{"compound": "Ga2Al2Te5Se", "space_group": "Cm", "method": "rVV10", "remark": "without LO-TO splitting", "highest Γ-point phonon frequency [cm⁻¹]": 271}
{"compound": "O5VW", "space_group": "P4/n, #85", "method": "rVV10", "Hill-averaged shear modulus GH [GPa]": 30.65, "Young's modulus E in the Hill approximation [GPa]": 69.61, "elastic modulus C11 [GPa]": 115.4, "elastic modulus C12 [GPa]": -9.95, "elastic modulus C13 [GPa]": 18.52, "elastic modulus C33 [GPa]": 32.40}
{"compound": "Cd3P8Zn", "space_group": "P1, #1", "method": "DFT (PBEsol)", "remark": "doubtful", "directional harmonic mean hole mass ⟨1/mh*⟩⁻¹ [mₑ]": 0.557}
{"compound": "InAlO3", "space_group": "Pm-3m", "method": "DFT (PBEsol)", "remark": "without LO-TO splitting", "highest Γ-point phonon frequency [cm⁻¹]": 794}
{"compound": "corundum-type vanadium sesquioxide", "space_group": "R-3c, #167", "system": "+2.4% uniaxial strain along [0001]", "method": "hybrid DFT (HSE06)", "net magnetization [μ_B/atom]": 0.80}
{"compound": "AlRh5", "space_group": "P4/mmm, #123", "method": "LAK", "cell volume per atom [A^3/atom]": 14.3}
{"compound": "Mn5Si", "space_group": "R32, #155", "method": "DFT (r2SCAN)", "remark": "doubtful; without LO-TO splitting", "highest Γ-point phonon frequency [cm⁻¹]": 310}
{"compound": "Ba3GeN", "space_group": "Pm-3m, #221", "method": "LAK", "cell volume per atom [A^3/atom]": 33.6}
{"compound": "Ge2O3", "space_group": "R-3, #148", "method": "mBEEF", "me* [mₑ]": 1.31}
{"compound": "PS", "space_group": "C2/c, #15", "system": "at 3 GPa", "method": "rVV10", "remark": "without LO-TO splitting", "highest Γ-point phonon frequency [cm⁻¹]": 443}
{"compound": "BrCl5Cs2Li4", "space_group": "I-42m, #121", "method": "PET-OMAD-S (machine-learned potential)", "Hill-averaged shear modulus GH [GPa]": 9.95, "Young's modulus E in the Hill approximation [GPa]": 25.90, "maximum phonon frequency at Γ (simulation cell) [cm⁻¹]": 394.0, "energy of mixing ΔE_mix (reference states: CsLi2Br3 and CsLi2Cl3, both in space group P-4m2) [meV/atom]": 7.417, "Poisson's ratio (Voigt–Reuss–Hill average)": 0.302, "polycrystalline longitudinal sound velocity [km s⁻¹]": 3.407}
{"compound": "L12 Rh3V", "method": "optB88-vdW", "average DOS within approximately ±0.2 eV of the Fermi level [states/eV per atom]": 0.639, "mean Fermi velocity ⟨vF⟩ [10⁵ m/s]": 4.708}